BaNbO6RuSr(10-13) slab (P6_3/mmc, hexagonal) by r2SCAN meta-GGA -> surface energy 1.38 J/m^2
Mg4BeSi5F30 (P1) by r2SCAN meta-GGA -> heat of formation -3.55 eV atom⁻¹
BaCuSSe (Cmce, orthorhombic) by r2SCAN meta-GGA -> heat of formation -1.26 eV atom⁻¹
Mg4HgO5 (C2/m) by r2SCAN+rVV10 -> ρ 5.93 g cm⁻³, E_hull (compound itself excluded from the hull) 22 meV/atom, atomization energy per atom 4.71 eV atom⁻¹
Al2O5SnZn (C2/m, monoclinic) by r2SCAN+rVV10 -> V/N 11.3 Å^3/atom
NY3 (P-3m1, trigonal) by r2SCAN meta-GGA -> heat of formation -0.96 eV atom⁻¹
B3Co3CrMn2 (Pmma, orthorhombic) by r2SCAN meta-GGA -> magnetic moment 1.18 μB per atom
RuSiO6 (P-1) by r2SCAN+rVV10 -> V/N 13.0 Å^3/atom
Ga2Ir2Th3 (Immm, orthorhombic) by r2SCANh -> calculated energy gap 0.00 eV
CaN5NbV2 (Cmcm, orthorhombic) by r2SCAN meta-GGA -> magnetic moment 0.15 μB per atom
ClF6 (Im-3m, cubic) by r2SCAN meta-GGA -> ρ 2.49 g cm⁻³, E_hull (compound itself excluded from the hull) 40 meV/atom, atomization energy per atom 1.48 eV atom⁻¹, DOS at EF 0.43 per eV per atom
O6Sr2TaTi (P2_1/c, monoclinic) by r2SCAN+U -> V/N 12.7 Å^3/atom